Computed values

| Compound | Space group | Functional | Result |
|---|---|---|---|
| KC₃O₅N₄H | P-1 | DFT-r2SCAN | 45 component of the elastic stiffness tensor in Voigt notation 2.6 GPa; 46 component of the elastic stiffness tensor in Voigt notation 0.5 GPa; 56 component of the elastic stiffness tensor in Voigt notation 0.1 GPa |
| triplite-type Co₂PO₄F | - | r2SCAN+U | 11 component of the elastic stiffness tensor in Voigt notation 198 GPa; 12 component of the elastic stiffness tensor in Voigt notation 96.0 GPa; 13 component of the elastic stiffness tensor in Voigt notation 105 GPa; 22 component of the elastic stiffness tensor in Voigt notation 204 GPa; 23 component of the elastic stiffness tensor in Voigt notation 86.0 GPa; 33 component of the elastic stiffness tensor in Voigt notation 216 GPa |
| OsY₃ | Pnma | DFT-r2SCAN | 44 component of the elastic stiffness tensor in Voigt notation 25.9 GPa; 55 component of the elastic stiffness tensor in Voigt notation 41.6 GPa; 66 component of the elastic stiffness tensor in Voigt notation 36.7 GPa |
| InAgMg₅ | P4/mmm | DFT-r2SCAN | 11 component of the elastic stiffness tensor in Voigt notation 78.8 GPa; 12 component of the elastic stiffness tensor in Voigt notation 22.8 GPa; 13 component of the elastic stiffness tensor in Voigt notation 35.5 GPa; 33 component of the elastic stiffness tensor in Voigt notation 64.3 GPa; 44 component of the elastic stiffness tensor in Voigt notation 27.8 GPa; 66 component of the elastic stiffness tensor in Voigt notation 25.2 GPa |